{"compound": "amorphous Al2O3 with 7.2 OH per nm²", "system": "reaction C6H4N3* + H2 → benzotriazole + H* at a full inhibitor layer of benzotriazole (bound by benzotriazole + OH* → C6H4N3* + H2O; 3.6 per nm²), 1.11 nm² cell", "method": "r2SCAN+rVV10", "remark": "one patch of a glass that a learned potential made; other bonds change too; the slab has a lower form", "Bader charge of the reacting Al atom at the transition state [e]": 2.58}